Computed values

| formula | symmetry | case | theory | remark | result |
|---|---|---|---|---|---|
| intermetallic CuCoPtNi | Pmmm | - | DFT (PBEsol) | - | density of states within about 0.2 eV of the Fermi level 1.365 states/eV per atom; spin polarisation near the Fermi level -65.39 %; largest spin moment on one atom 1.795 μB |
| H2Se | P42nm | - | r²SCAN+D3(BJ) | doubtful | hole mass (harmonic mean over directions) 0.997 m_e |
| ordered W0.5Mo0.5S3 | P4mm | - | WC | doubtful | density of states within about 0.2 eV of the Fermi level 0.277 states/eV per atom |
| ordered AlP0.5As0.5 | R3m | +3% uniaxial strain along [0001] | DFT (r2SCAN) | - | theoretical band gap 1.62 eV |
| spinel CdIn2O4 | Fd-3m | - | DFT (PBEsol) | - | formation energy -1.53 eV per atom |
| tetragonal CrB | I41/amd | -1% uniaxial strain along [100] | DFT (PBEsol) | - | density of states within about 0.2 eV of the Fermi level 0.514 states/eV per atom; energy relative to the unstrained cell 1.355 meV/atom |
| SiPdGe | P4/nmm | - | MACE-MPA-0 (machine-learned potential) | - | lowest optical phonon at the zone centre (negative if imaginary) -143.7 cm⁻¹ |
| zinc-blende titanium carbide | - | - | hybrid DFT (HSE06) | - | theoretical band gap 1.14 eV |
| H3Cu2O3Cl | R-3m | +0.8% biaxial strain in the (10-10) plane | MACE-MPA-0 (machine-learned potential) | - | energy relative to the unstrained cell 0.266 meV/atom; mean in-plane stress, positive in tension 0.505 GPa |
| CuCdZn2O4 | Amm2 | - | DFT (PBE) | - | density 5.496 g/cm³; mean distance to the nearest neighbour 1.996 Å; lattice constant a 3.314 Å; lattice constant b 8.036 Å; lattice constant c 8.410 Å; mean distance from the Cu site to its 4 nearest neighbours 2.032 Å |
| SrGe2V2O8 | P-3c1 | - | PBE+U | - | volume 16.4 Å³ per atom |
| W7Mo | C2/m | -2.4% biaxial strain in the (001) plane | DFT (PBEsol) | - | volume 15.2 Å³ per atom |
| ZrMoN2 | P-6m2 | - | r²SCAN+rVV10 | - | density of states within about 0.2 eV of the Fermi level 0.222 states/eV per atom |
| In4BN3As2 | R3m | - | PET-MAD-S 1.6 (machine-learned potential) | - | formation energy 0.26 eV per atom |
| GeSnS2Se2 | - | freestanding sheet, +1.2% biaxial strain in its plane | DFT (PBEsol) | - | theoretical band gap 0.27 eV |
| cobalt nickel silicide (CoNi4Si10) | I4/m | -2% biaxial strain in the (001) plane | DFT (r2SCAN) | doubtful | energy relative to the unstrained cell 7.688 meV/atom |